vdW-DF-cx gives a freestanding sheet of ordered W<sub>0.25</sub>Mo<sub>0.75</sub>Se<sub>0.25</sub>Te<sub>1.75</sub> (space group Pm) (1-layer) an electron work function of 4.49 eV.